First-principles data

When a single N-for-O substitution in amorphous-phase InGaZnO$_4$ (E$_F$ = E$_C$, relative to ½N$_2$ and ½O$_2$, O site with neighbors Ga (1.88 Å), Ga (1.96 Å), Zn (2.08 Å) and In (2.28 Å) in the pristine host) is calculated with HSE (remark: a learned potential made the glass; not checked against measurements, and a related check on crystals missed; a single hole may be bound too weakly; one site in one model), the defect formation energy, q = 0 is 4.87 eV.